Calculated properties

Formula & Case & Method & Remark & Result \\
\hline
bare TiN(100) surface versus an amorphous SiO2 surface with 4.1 OH per nm² & initial uptake of (1-ethyl-1,4-cyclohexadiene)(ethylbenzene)ruthenium after the inhibitor aniline (100 Pa; a layer with a one-molecule gap in each cell wherever it stays), precursor gas at 10 Pa & transition-state theory on rev-vdW-DF2//r2SCAN+rVV10 (no better than guessing on published processes) & this method missed its lab check on sticking probabilities; first steps on ideal surfaces, not a film's selectivity; one patch of a glass that a learned potential made; the limits are for a further step that takes 1 s or no time; the reference surface relaxed to a lower form; the slab has a lower form; this approach missed its lab check on selectivity; uptake on SiO2 is rough; uptake on TiN(100) is rough & lower limit of log10(uptake rate on TiN(100) / uptake rate on SiO2) at 150 °C -27.7; lower limit of log10(uptake rate on TiN(100) / uptake rate on SiO2) at 250 °C -22.4; lower limit of log10(uptake rate on TiN(100) / uptake rate on SiO2) at 350 °C -18.6; upper estimate of the log10 relative uptake rate, TiN (100) versus SiO2, at 150 °C -21.6; upper estimate of the log10 relative uptake rate, TiN (100) versus SiO2, at 250 °C -14.6; upper estimate of the log10 relative uptake rate, TiN (100) versus SiO2, at 350 °C -11.4 \\
Ru(0001) with one hcp-bound O atom per four top-layer Ru atoms (2×2 periodicity) & surface Ru atom (bonded to 9 Ru, and to F of the adsorbate; 1.2 Å below the adsorbate-free surface's top heavy atom) beside reacted NF3 (split into FN (on Ru) and 2 × F (on Ru)), coverage 0.99 × 10¹⁴ cm⁻² & r2SCAN ΔSCF on r2SCAN+rVV10 geometries & its lab check passed, but had no case like this; other products may be lower & Ru 3d5/2 core-electron binding energy (CEBE) from EF on a scale anchored to one measured line 280.04 eV; binding energy offset of the ruthenium 3d5/2 photoemission peak from the substrate's own peak 0.04 eV; Ru 3d5/2 CLS in the initial-state approximation, relative to the substrate peak 0.12 eV; screening component of the substrate-referenced ruthenium 3d5/2 binding-energy shift -0.08 eV \\